First-principles data

| Crystal | Space group | System | Functional | Remark | Result |
|---|---|---|---|---|---|
| aqueous reaction H2O + Ge(OH)(OGeOH) → Ge(OH)2 + Ge(OH)2 | - | purely implicit solvation in pure water, undissociated molecules at 1 M | ωB97M-V/C-PCM//B3LYP-D4 | checked against only a few measurements | free-energy change ΔG from reactants to products at 25 °C 0.8 kJ mol⁻¹ |
| amorphous Ga$_{2}$O$_{3}$ | - | O atom (bonded to 3 Ga; 2.65 Å from the defect) at an O vacancy with one H 3.0 Å away (charge -1; as H on metal; the missing O was bonded to 3 Ga; the metals nearest to the vacant site are Ga at 1.0 Å, Ga at 1.8 Å, Ga at 2.5 Å, Ga at 3.0 Å and Ga at 3.2 Å) | LAK on r²SCAN geometries | such values missed their lab check; a learned potential made the glass; metals trap two of the electrons; includes a lasting rearrangement of the glass | C_Q (e²qQ/h) of ¹⁷O 3.48 MHz |
| HCHO* → HCO* + H* on Mo(110) precovered with 2.7 CH$_{2}$CHCH$_{2}$/nm² | - | supercell area of 1.12 nm² | harmonic transition-state theory on RPBE//rev-vdW-DF2 | - | base-10 logarithm of the forward reaction rate constant in s⁻¹ at 200 °C 9.2; base-10 logarithm of the forward reaction rate constant in s⁻¹ at 300 °C 9.9; base-10 logarithm of the forward reaction rate constant in s⁻¹ at 400 °C 10.4; log10 of the reverse rate coefficient in s⁻¹ per surface site at 300 °C, for unit coverages of the reacting species 3.6 |
| amorphous In-Ga mixed oxide with a molar In-to-Ga ratio of 2:1 | - | O atom (bonded to 4 In; 3.64 Å from the defect) at interstitial H (charge -1; as a hydroxyl; nearest metals In at 2.6 Å, In at 2.6 Å, Ga at 2.8 Å, Ga at 2.9 Å and In at 2.9 Å) | LAK on r²SCAN geometries | such values missed their lab check; a learned potential made the glass; it may ionize in a larger cell; metals trap two of the electrons, and in HSE06 such forms are almost never as stable as charge +1; includes a lasting rearrangement of the glass | C_Q (e²qQ/h) of ¹⁷O -1.51 MHz |
| ZnTe | #216 | platinum on the zinc site (Pt$_{Zn}$) | DD-RSH-CAM | spin-orbit coupling matters here, and is left out; less sure for a partly filled d or f shell | donor level (0/+1) above E$_{v}$ 0.26 eV; donor level (0/+1) below E$_{c}$ 2.55 eV; acceptor level (-1/0) above E$_{v}$ 1.16 eV; acceptor level (-1/0) below E$_{c}$ 1.64 eV; double acceptor level (-2/-1) above E$_{v}$ 1.99 eV; double acceptor level (-2/-1) below E$_{c}$ 0.82 eV |
| H_i in a-Sn-Zn-O (Sn:Zn = 1:1) | - | 155-atom supercell, sample 3 | HISS + transition-state theory with r²SCAN prefactors | a learned potential made the glass; the activation energy is too high, to judge by measurements on In-Ga-Zn oxides | common logarithm of the defect's effective diffusion coefficient in cm² s⁻¹, 100 °C, E$_{F}$ = E$_{C}$, trapping at charge -1 included -19.0; common logarithm of the defect's effective diffusion coefficient in cm² s⁻¹, 200 °C, E$_{F}$ = E$_{C}$, trapping at charge -1 included -15.3; common logarithm of the defect's effective diffusion coefficient in cm² s⁻¹, 300 °C, E$_{F}$ = E$_{C}$, trapping at charge -1 included -12.8; common logarithm of the defect's effective diffusion coefficient in cm² s⁻¹, 400 °C, E$_{F}$ = E$_{C}$, trapping at charge -1 included -11.1 |
| alpha-quartz GeO2 | P3121 | Mg on Ge's site, net spin 1 μB at charge -1 and 0 μB at charge -2 | HSE | such barriers missed their lab check, and real ones can be far lower | ΔE$_{b}$ for electron capture, q = -1 (classical, from potential energy curves along the configuration coordinate) 0.41 eV; nonradiative electron capture barrier in the Marcus approximation, charge state -1 before capture 0.70 eV |
| an In vacancy near the interface of Al2O3 on As-terminated In0.5Ga0.5As(001) | - | 8.4 Å into the In0.5Ga0.5As from interface 2, the lower As-terminated (001) face of In0.5Ga0.5As against Al2O3, at a site bonded to 4 As | r²SCAN | one site in one model; a metastable level in HSE06; a broken-symmetry spin state; the same calculation in HSE06 missed its lab check | (-1/-2) charge transition level above the VBM of In$_{0.5}$Ga$_{0.5}$As 0.17 eV |
| a Ga dangling bond (backed by two Sb and one O) near the interface of Al2O3 on Ga-terminated GaSb(001) | - | 0.2 Å into the GaSb from interface 1, the upper cation-terminated (001) face of GaSb against Al2O3, total charge 0, reaction: Ga• + HF → Ga-F + H | RPBE | one path at one site in one model; an end point may not be fully relaxed; not checked against measurements | reaction energy from isolated reactants to isolated products 1.35 eV |
| the transition state of the gas-phase protolysis HfCl4 + CH3CH(CH3)OH → Hf(CH3CH(CH3)O)Cl3 + HCl | - | singlet path | ωB97X-D3(BJ) | - | magnitude of ν$_{imag}$ 338 1/cm; total Hirshfeld charge of the reactant 1 fragment -0.05 e |
| Ge cluster model Ge(GeH$_{3}$)$_{3}$-GeH$_{3}$ undergoing Ge-Ge oxidation by ClO⁻ in water | - | extra explicit H2O: 3, etchant: 1 mol/L, mechanism: one-step oxidation | ωB97M-V/SMD//B3LYP-D4 | this method missed its lab check | G(reactant complex) − G(separated reactants) at 25 °C 25.5 kJ mol⁻¹; Gibbs energy of the transition state relative to the separated reactants (2 Ge-O bonds form, Ge-Ge breaks and O-Cl breaks, 25 °C) 111.9 kJ/mol; free energy of the product complex with respect to the isolated reactants at 25 °C -288.0 kJ mol⁻¹ |
| monoclinic HfO2 | P21/c | Ca on Hf's site next to N on O's site, in its lowest form at each charge | r²SCAN | the supercell may bias an open shell's anisotropy; not checked against measurements | rate of change of the formation energy with equibiaxial tensile strain in (001), charge +2, Fermi level at the top of the valence band -206 meV/%; linear coefficient of E$_{f}$(ε) for uniaxial stress in the [100] direction, ε > 0 in tension, charge state +2, ε$_{F}$ at the VBM -48 meV/% |